At the RPBE ΔSCF on r²SCAN+rVV10 geometries level, a surface W atom (bonded to 10 W, and to O and C of the adsorbate; level with the adsorbate-free surface's top heavy atom; one of 3 alike) beside the adsorbed product of the step Mo(CO)6 → Mo(CO)5* + CO* on clean W(110) (coverage 0.88 per nm²) (remark: its lab check passed, but had no case like this; the product may have lower forms) shows a core-level W 4f7/2 binding energy (from the Fermi level, calibrated to one measured line) of 31.43 eV and a core-level W 4f7/2 binding-energy shift (relative to the substrate's own line) of 0.04 eV.